[DFT-r2SCAN] substitutionally Zr-doped Zn2SnO4 (P4122) (6.25% of Zn sites, 1.5×10²¹ cm⁻³), neutral dopants in a periodic supercell, site with 6 O neighbours, lattice fixed at the undoped host's r2SCAN values, site symmetry 2 (remark: not checked against measurements; another form is close in energy, and other methods may prefer it): mean bond distance between the zirconium atom and its first neighbours = 2.107 Å, min. NN distance of Zr = 2.025 Å, maximum nearest-neighbor (NN) distance d_max of Zr = 2.201 Å, shift of Zr away from its nominal lattice site = 0.09 Å, ⟨d_NN⟩ of the replaced atom in the pure host = 2.123 Å, mean lattice strain Δa/a on cell relaxation = 0.928 %